r2SCAN+rVV10 run on free-standing ZrO2 slab (parent phase: tetragonal P42/nmc, orientation: (101), cation layers: 6), orientation given for a 3.6 × 3.6 × 5.2 Å bulk cell, uncapped, magnesium doping in the outermost cation plane, 1 Mg in place of Zr with 1 oxygen vacancy per 45 Å² cell (remark: not checked against measurements) finished: magnesium dissolution energy (rock-salt MgO in, monoclinic ZrO2 out) = 0.303 eV per Mg, dopant-induced shift in the vacuum-level step ΔE_vac (dopant side minus far side) = -0.22 eV